DFT results

We ran HSE06 on CNbV2 [Cmcm] and found that its θD from the mean sound velocity is 697.3 K.
We ran r2SCAN on HfO4Zr [P2/c] and found that its θD from the mean sound velocity is 369.6 K.
When Ca6SiGeO2 [Fm-3m] is calculated with LDA, the θD from the mean sound velocity is 520.0 K.
When AlHf2N [R-3m] is calculated with HSE06, the θD from the mean sound velocity is 404.8 K.
When AuBaSn [P-6m2] is calculated with PBEsol (remark: doubtful: it relaxed to a cell whose proportions differ from the given one's by over 8%), the θD from the mean sound velocity is 161.2 K.
We ran PBEsol on Sc2Se7Si2 [C2/m] and found that its θD from the mean sound velocity is 262.8 K.
When InS4Sb [C2/m] is calculated with PBEsol, the θD from the mean sound velocity is 230.4 K.
We ran WC on Mg4SSe2Te [Pmm2] and found that its θD from the mean sound velocity is 231.1 K.
When CuLaMgP2 [P3m1] is calculated with PBEsol, the θD from the mean sound velocity is 374.9 K.
We ran r2SCAN on MoRh2Cu [I4/mmm] and found that its θD from the mean sound velocity is 430.6 K.
We ran PET-OMat-S+D3(BJ) (machine-learned potential) on Ba4Br5Sb [Immm] and found that its θD from the mean sound velocity is 152.0 K.
When BrSb2ScSe4 [C2/m] is calculated with SevenNet-l3i5 (machine-learned potential), the θD from the mean sound velocity is 158.2 K.
We ran GAM on O3PtSr [Cmcm] and found that its θD from the mean sound velocity is 398.5 K.
When Ca2In4NiPt [Amm2] is calculated with HSE06, the θD from the mean sound velocity is 255.2 K.
When α-CdO4S (pressurized to 4 GPa) is calculated with PBEsol, the θD from the mean sound velocity is 372.4 K.
We ran PBEsol on AsPSr2Zn [P21/m] and found that its θD from the mean sound velocity is 226.4 K.
When H6Mg2Sr [P4/mmm] is calculated with HSE06, the θD from the mean sound velocity is 498.3 K.
When MgZn2Se3 [P3m1] is calculated with PBEsol, the θD from the mean sound velocity is 255.0 K.
We ran PBEsol on ClCsLiO2 [Cm] and found that its θD from the mean sound velocity is 157.9 K.
When Co2Ni3RhSc6 [Immm] is calculated with PBEsol, the θD from the mean sound velocity is 371.6 K.
When CsNa2Sc3Se6 [Cm] is calculated with PBEsol, the θD from the mean sound velocity is 246.3 K.
When B2Se4Sr [Cccm] is calculated with PBEsol, the θD from the mean sound velocity is 264.9 K.
When CaCsFH2 [P4/mmm] is calculated with PBEsol, the θD from the mean sound velocity is 323.8 K.
We ran PBEsol on Al3Zn [P-6m2] and found that its θD from the mean sound velocity is 308.0 K.